Calculations on Na2CaMoF8 (Pmmm) with HSE06 yield a calculated lowest direct bandgap of 3.29 eV. Calculations on Li4V2(HPO4)3(PO4) (P1) with HSE06 yield a calculated lowest direct bandgap of 0.41 eV.